compound  space group  theory  remark  result  measured
rock-salt LiF(100) with a tetragonal TiAlN2(001) [rock salt (100)] overlayer, lattice match 2  -  r2SCAN+rVV10  -  shortest nearest-neighbour distance across the interface 2.79 Å; interfacial dipole shift 0.447 eV  -
cubic ScSe(100) contact to cubic Rb2Se(110)  -  r2SCAN+rVV10 with HSE06 band edges  this method failed a lab check: a barrier's change between two metals on one substrate  n-type SBH 0.168 eV; p-type SBH 2.46 eV  -
BiMgCdInO6  R3, No. 146  derived from HSE06 and from an estimate of the branch point (r2SCAN)  -  shifted branch point energy EBP above the conduction band edge 1.240 eV  -
hexagonal Ba4Ta2O9(10-12) with a cubic KCl(100) overlayer  -  r2SCAN+rVV10  -  ideal work of separation 0.551 J/m²; shortest nearest-neighbour distance across the interface 2.48 Å; interfacial dipole shift -0.0527 eV  -
rock-salt CdO(100)/orthorhombic SrSi6N8(100) heterojunction  -  r2SCAN+rVV10 with HSE06 band edges  -  VBO (CdO − SrSi6N8) -0.467 eV; CBO (CdO − SrSi6N8) -4.03 eV  -
monolayer ZrNCl on TaSe2  -  r2SCAN+rVV10 with HSE06 band edges  this method failed a lab check: a barrier's change between two contacts, against spectra  n-type SBH 0.976 eV; p-type SBH 1.91 eV  -
cubic KBr(100)/γ-AgI(100) heterojunction  -  r2SCAN+rVV10 with HSE06 band edges  -  VBO (KBr − AgI) -1.64 eV; CBO (KBr − AgI) 1.60 eV  -
Y2O3  R-3c  r²SCAN  -  modulus of rigidity (G) 67 GPa; Young's modulus of elasticity 174 GPa  Y2O3 (Ia-3): shear modulus = 65 GPa, Young's modulus = 170 GPa (ceramic)
monolayer GaSe on IrO2(110)  -  r2SCAN+rVV10 with HSE06 band edges  this method failed a lab check: a barrier's change between two contacts, against spectra  n-type SBH 2.32 eV; p-type SBH 0.671 eV  -
P-31m PbSb2O6(10-12) on I-4 ZnGa2S4(100)  -  r2SCAN+rVV10 with HSE06 band edges  -  VBO (PbSb2O6 − ZnGa2S4) -0.461 eV; CBO (PbSb2O6 − ZnGa2S4) -0.819 eV  -
Er3Si5–AlSb(001) interface  -  r²SCAN  -  interface energy per unit area 0.297 J/m²  -
Fe6Be2H  Fm-3m  r²SCAN  -  modulus of rigidity (G) 60 GPa; Young's modulus of elasticity 162 GPa  -